Calculated properties

crystal & case & theory & remark & result \\
\hline
dicobalt hexacarbonyl tert-butylacetylene adsorbed on hydroxylated monoclinic HfO2(-111), with 2.3 terminal OH, 2.3 bridging OH and 2.3 H2O per nm² & undissociated, 0.76 molecules/nm² & ωB97M-V//r2SCAN+rVV10 & not checked against measurements & adsorption energy (negative if bound) -1.02 eV \\
ZnEt2 adsorbed on AlN(0001), with three F for every four top Al atoms & undissociated, 1.00 molecules/nm² & ωB97M-V//r2SCAN+rVV10 & not checked against measurements; the slab has an unscreened polarization field; at best metastable, as a reacted form is lower in r2SCAN+rVV10; a bond of the surface opens & adsorption energy (negative if bound) -2.30 eV \\
SiH(NMe2)3 adsorbed on Si0.5Ge0.5(100)-(2×1), with one Cl on each dimer atom & undissociated, 0.82 molecules/nm² & rev-vdW-DF2//r2SCAN+rVV10 & not checked against measurements; the gap nearly closes, so it's sensitive to the cell and method; one random arrangement of the alloy & adsorption energy (negative if bound) -0.47 eV \\
NiCl$_2$ on the Al-precovered (12.8 atoms nm⁻²), Al/Ni-terminated NiAl(110) surface & 0.94 nm² surface supercell & r2SCAN+rVV10//rev-vdW-DF2 & the same calculation in rev-vdW-DF2 missed its lab check on clean surfaces; it may split as it lands & adsorption energy (negative if bound) -4.34 eV; change in adsorption energy from the clean surface (positive if weaker) -1.58 eV \\
Mo((CH3)3CN)2(N(CH3)2)2 adsorbed on Mo(321) precovered with 3.0 N(CH3)2 per nm² & 1.67 nm² cell & RPBE//rev-vdW-DF2 & the same calculation in rev-vdW-DF2 missed its lab check on clean surfaces; the program warned about an electronic state; an adsorbed state may be short-lived & adsorption energy (negative if bound) 0.40 eV \\
W(CO)6 adsorbed on Si(111), with one Cl on each top Si atom & coverage 0.87 per nm², intact & rev-vdW-DF2//r2SCAN+rVV10 & not checked against measurements & adsorption energy (negative if bound) -0.28 eV \\
SiH$_2$I$_2$ adsorbate on delta-Ni$_2$Si(100) indexed with b < a < c, Ni termination, precovered with CO at 5.7 nm⁻² & 1.05 nm² surface supercell & RPBE//rev-vdW-DF2 & the same calculation in rev-vdW-DF2 missed its lab check on clean surfaces; the layer rearranges into a higher form than its reference, and a lower one may exist; it may split as it lands & adsorption energy (negative if bound) -0.08 eV \\
Al(N(CH3)2)3 adsorbed on Al-terminated RuAl(100) precovered with 1.9 (EtCp) per nm² & 1.61 nm² surface supercell & optB88-vdW//rev-vdW-DF2 & the same calculation in rev-vdW-DF2 missed its lab check on clean surfaces; the layer rearranges into a higher form than its reference, and a lower one may exist; the layer has a lower arrangement that the search missed; the search may have missed a lower arrangement of the layer & adsorption energy (negative if bound) -2.45 eV; change in adsorption energy from the clean surface (positive if weaker) 0.60 eV \\
HCOOH adsorbed on the Ru(0001) surface precovered with 4.9 × 10^14 C$_2$H$_5$/cm² & 1.02 nm² surface supercell & rev-vdW-DF2 & this method missed its lab check on clean surfaces; the layer has a lower arrangement that the search missed; the search may have missed a lower arrangement of the layer & adsorption energy (negative if bound) -0.69 eV; change in adsorption energy from the clean surface (positive if weaker) 0.15 eV \\
Sc(Me-amd)Cp2 adsorbed on Al/Sc-terminated Al3Sc(111) precovered with 6.9 CH3 per nm² & 2.03 nm² cell, Me-amd: N,N'-dimethylacetamidinate & RPBE//rev-vdW-DF2 & the same calculation in rev-vdW-DF2 missed its lab check on clean surfaces & adsorption energy (negative if bound) 0.43 eV \\
SiH3Cl adsorbed on Si-terminated tetragonal WSi2(112) precovered with 9.6 Si per nm² & 1.24 nm² cell & RPBE//rev-vdW-DF2 & the same calculation in rev-vdW-DF2 missed its lab check on clean surfaces & adsorption energy (negative if bound) 0.25 eV; change in adsorption energy from the clean surface (positive if weaker) 0.10 eV \\
Co(tmeda)Cl2 adsorbed on Co/Si-terminated CoSi(100) precovered with 20.5 Co per nm² & 1.56 nm² cell, tmeda: tetramethylethylenediamine & optB88-vdW//rev-vdW-DF2 & the same calculation in rev-vdW-DF2 missed its lab check on clean surfaces; an adsorbed state may be short-lived; it may split as it lands & adsorption energy (negative if bound) -3.27 eV \\
SiH$_2$I$_2$* on Si-terminated NiSi$_2$(111) precovered by CO* at 7.8 nm⁻² & 1.15 nm² surface supercell & rev-vdW-DF2 & this method missed its lab check on clean surfaces; the surface itself rearranges; the layer rearranges into a lower form than its reference; the layer has a lower arrangement that the search missed; the layer is metastable & adsorption energy (negative if bound) -0.49 eV; change in adsorption energy from the clean surface (positive if weaker) 0.05 eV \\
IrF$_6$* on O-precovered Ir(211), 7.3 O nm⁻² & 1.09 nm² surface supercell & optB88-vdW//rev-vdW-DF2 & the same calculation in rev-vdW-DF2 missed its lab check on clean surfaces; the layer rearranges into a higher form than its reference, and a lower one may exist & adsorption energy (negative if bound) -1.75 eV \\
NH$_2$/fluorinated hexagonal La$_2$O$_3$(0001), 15.0 nm⁻² F & undissociated, 0.83 molecules/nm² & rev-vdW-DF2//r2SCAN+rVV10 & not checked against measurements; one of several forms of this termination; the surface is metastable, as it has a lower form & adsorption energy (negative if bound) -0.68 eV \\
octafluorocyclobutane adsorbed on α-cristobalite SiO2(101) with 4.9 F per nm² & undissociated, 0.61 molecules/nm² & ωB97M-V//r2SCAN+rVV10 & not checked against measurements & adsorption energy (negative if bound) -0.39 eV \\
SiH3N(CH3)2 adsorbed on Si-terminated PtSi(011) (axes b < a < c) precovered with 3.8 CH3 per nm² & 1.58 nm² surface supercell & rev-vdW-DF2 & this method missed its lab check on clean surfaces & adsorption energy (negative if bound) -1.04 eV; change in adsorption energy from the clean surface (positive if weaker) 0.35 eV \\
fluorinated α-Al$_2$O$_3$(1$\bar{1}$02) (8.2 nm⁻² terminal F, 8.2 nm⁻² bridging F) with adsorbed O$_3$ & undissociated, 0.82 molecules/nm² & rev-vdW-DF2//r2SCAN+rVV10 & not checked against measurements; the surface is metastable, as it has a lower form; a bond of the surface opens & adsorption energy (negative if bound) -0.76 eV \\
MoO$_2$Cl$_2$ on GaN(0001) with 0.75 Cl per top Ga atom & undissociated, 0.95 molecules/nm² & RPBE-D3//r2SCAN+rVV10 & not checked against measurements; distant slab atoms move, so it may depend on the cell's size; the slab has an unscreened polarization field & adsorption energy (negative if bound) -0.26 eV \\
CH$_4$/Ge(100)-(2×1) with SH and H on opposite ends of each dimer and every SH on the same side of the row & undissociated, 0.78 molecules/nm² & r2SCAN+rVV10 & not checked against measurements & adsorption energy (negative if bound) -0.14 eV \\
Rh(EtCp)(chd) adsorbed on Rh(211) precovered with 1.1 (EtCp) per nm² & 1.78 nm² cell, chd: 1,3-cyclohexadiene & rev-vdW-DF2 & this method missed its lab check on clean surfaces; an adsorbate's ring lies on the surface, and has nearly left its metal & adsorption energy (negative if bound) -3.24 eV; change in adsorption energy from the clean surface (positive if weaker) 0.39 eV \\
P(CH$_3$)$_3$ on η2-CuAl(001) with mixed Al/Cu termination (cell axes ordered b < c < a) & - & RPBE//rev-vdW-DF2 & the same calculation in rev-vdW-DF2 missed its lab check & adsorption energy (negative if bound) -0.62 eV; formation energy (against CH4(g), PH3(g) and H2(g)) 1.11 eV \\
trisilylamine adsorbed on fluorinated bixbyite In2O3(111), with 3.4 bridging F per nm² & undissociated, 0.56 molecules/nm² & ωB97M-V//r2SCAN+rVV10 & not checked against measurements; at best metastable, as a reacted form is lower in r2SCAN+rVV10; a bond of the surface opens & adsorption energy (negative if bound) -1.23 eV \\
aniline adsorbed on GaAs(100)-(2×2), ending in As dimers with one H each & undissociated, 0.78 molecules/nm² & r2SCAN+rVV10 & not checked against measurements & adsorption energy (negative if bound) -0.55 eV \\